DFT results

Q: What does rMS-RPBEl give for Nb<sub>2</sub>TiSnS<sub>4</sub>Se<sub>4</sub> (C2/m, No. 12)?
A: The computed E<sub>g</sub> is 0.00 eV.

Q: What does LC-ωPBE+SOC give for InGaAsSb (P1, No. 1)?
A: The computed widest band gap in the vicinity of the Fermi level is 3.946 eV and the computed E<sub>LUMO</sub> − E<sub>HOMO</sub> is 3.946 eV.

Task: estimate the HLE17 result for SrMgZn<sub>2</sub>F<sub>8</sub> (Cmmm, No. 65).
Answer: computed E<sub>g</sub> 6.84 eV

Q: What does r2SCAN give for Mg<sub>2</sub>PdAu<sub>6</sub> (C2/m, No. 12)?
A: The enthalpy of formation is -0.40 eV atom⁻¹.

Q: What does r2SCAN give for sulfur substituting for selenium in tetragonal copper cadmium germanium selenide (on 1 of 16 sublattice sites)?
A: The a is 5.759 Å, the lattice parameter c is 11.03 Å, the average distance from the dopant site to its 4 nearest neighbors is 2.356 Å and the atomic volume change ΔΩ/Ω<sub>0</sub> is -0.946 %.

Q: What does rev-vdW-DF2 give for tantalum substituting for tungsten (site 1 of 2) in W<sub>3</sub>O<sub>8</sub> (P2/c, No. 13) (on 1 of 12 sublattice sites) (remark: doubtful: it includes the strain energy of another functional's geometry)?
A: The substitutional energy is -2.77 eV.

Task: estimate the r2SCAN result for the (110) facet of HfTiMnRh (P4mm, No. 99) (film thickness 8.7 Å) (remark: doubtful).
Answer: mean NN distance 2.607 Å, slab thickness between the outermost nuclei 6.978 Å and shortest interatomic distance d<sub>min</sub> 2.530 Å

Task: estimate the PBEsol+DMFT result for iron substituting for aluminum in γ′-trinickel aluminide (25% Fe substitution).
Answer: largest persistent d-electron local moment in the paramagnet 2.553 μB and largest instantaneous d-electron local moment 2.781 μB

Q: What does PBE0 give for a neutral Rb interstitial in Rb2ZnGe (Cmcm) (32-atom cell) (remark: doubtful)?
A: The cell spin magnetic moment is 1 μB.

Task: estimate the PBEsol result for mercury substituting for thallium in Pd<sub>3</sub>TlH (Pm-3m, No. 221) (on 1 of 7 sublattice sites) (remark: doubtful: the average over energy may be far from the value at the Fermi level itself, and can even change the other way).
Answer: density of states N(E) averaged over approximately E<sub>F</sub> ± 0.4 eV 0.298 states/eV per atom

Q: What does HISS+SOC give for a (100) thin film of Ni<sub>2</sub>InSn<sub>2</sub> (thickness ≈ 9 Å, indexed as {100} in the underlying tetragonal cell, Sb substituted for the outermost Sn)?
A: The computed E<sub>g</sub> is 0.00 eV.

Q: What does r2SCAN give for Al substituting for Zn (next to 4 Au and 4 Zn) in ZrAuZn2 (F-43m) (1 in 16)?
A: The a is 6.477 Å, the average distance from the dopant site to its 8 nearest neighbors is 2.802 Å and the atomic volume change ΔΩ/Ω<sub>0</sub> is 0.341 %.

Q: What does PBEsol give for strontium substituting for calcium (8-fold site) in Ca<sub>3</sub>RhZn<sub>3</sub> (P-1, No. 2) (on 1 of 12 sublattice sites)?
A: The density of states N(E) averaged over approximately E<sub>F</sub> ± 0.4 eV is 0.605 states/eV per atom.

Q: What does MS-PBEl give for Ag<sub>3</sub>Al<sub>5</sub> (P3m1, No. 156)?
A: The density of states N(E) averaged over approximately E<sub>F</sub> ± 0.4 eV is 0.356 states/eV per atom.

Task: estimate the LDA result for Y<sub>2</sub>PtAl (P4/mmm, No. 123) (remark: doubtful: it includes the strain energy of another functional's geometry).
Answer: enthalpy of formation -0.80 eV atom⁻¹

Q: What does MS-B86bl give for Zr3Fe (P4/mmm)?
A: The density of states N(E) averaged over approximately E<sub>F</sub> ± 0.2 eV is 0.946 states/eV per atom, the mean Fermi velocity ⟨v<sub>F</sub>⟩ is 3.588 10⁵ m/s, the degree of spin polarisation around E<sub>F</sub> is 3.15 % and the largest on-site spin moment is 1.197 μB.

Task: estimate the HSE06 result for germanium substituting for bismuth (site 2 of 2) in barium bismuth oxide (BaBiO<sub>3</sub>) (P-1, No. 2) (on 1 of 6 sublattice sites).
Answer: density of states N(E) averaged over approximately E<sub>F</sub> ± 0.4 eV 0.056 states/eV per atom

Task: estimate the PBEsol result for the (010) facet of double perovskite Ca<sub>2</sub>FeReO<sub>6</sub> (film thickness 5.5 Å).
Answer: computed E<sub>g</sub> 0.30 eV
In the lab, bulk Ca2FeReO6 (monoclinic double perovskite, P21/c) shows a band gap of 0.05 eV (approximate, below 150 K, photoelectron spectroscopy).

Task: estimate the r2SCAN result for zinc substituting for aluminum in Sc<sub>2</sub>Al (P6<sub>3</sub>/mmc, No. 194) (on 1 of 12 sublattice sites).
Answer: substitutional energy 0.27 eV

Q: What does PBEsol give for the (100) surface of SnSi4C2Ge3 (Imm2) (3.5 Å film)?
A: The VBM depth below vacuum is 5.07 eV.

Task: estimate the r2SCAN result for the (10-10) surface of FeCo3Pd2 (P-3m1) (9.1 Å film).
Answer: density of states N(E) averaged over approximately E<sub>F</sub> ± 0.2 eV 0.746 states/eV per atom, degree of spin polarisation around E<sub>F</sub> -64.75 % and largest on-site spin moment 3.028 μB

Task: estimate the PBEsol result for a neutral Cd vacancy (site 2 of 4) in Cd2STe (Cm) (32-atom cell) (remark: doubtful).
Answer: cell spin magnetic moment 0.129 μB and largest on-site spin moment 0.017 μB

Task: estimate the BLYP result for the (11-20) facet of RuRh<sub>2</sub> (P-3m1, No. 164) (film thickness 5.3 Å).
Answer: electron work function 4.20 eV

Q: What does r2SCAN give for hafnium substituting for vanadium in high-pressure delta-divanadium pentoxide (25% Hf substitution)?
A: The cell spin magnetic moment is 1 μB and the largest on-site spin moment is 0.494 μB.